Within HSE06, Sr on Zr's site next to a vacancy of O in monoclinic ZrO2 (space group P21/c) (charge +1, spin 1/2, on the O site with 3 Zr at a mean 2.09 Å, about C1 symmetry, nucleus: Zr with 7 O at 2.04 to 2.19 Å, 2.17 Å from the atom with the most spin) (remark: this charge is never the stable one; the isotropic part lacks core polarization) is found to have an axial hyperfine parameter b of ⁹¹Zr (defined by A∥ = a + 2b) of -0.76 MHz.
Sulfur at the oxygen position (S_O) in HfZrO4 (HZO) (space group Pc) (polar orthorhombic phase, Hf and Zr in alternate (001) planes, charge -1, spin 1/2, on the O site with 1 Hf and 2 Zr at a mean 2.11 Å, about C1 symmetry, nucleus: Zr with 6 O at 2.10 to 2.38 Å and 1 S at 2.37 Å, with the most spin) was studied in PBEsol on HSE06 geometries (remark: hardly checked against measurements for such a metal; the orbital term is left out, and may be large; the isotropic part lacks core polarization), where its axial hyperfine parameter b of ⁹¹Zr (defined by A∥ = a + 2b) equals 9.67 MHz.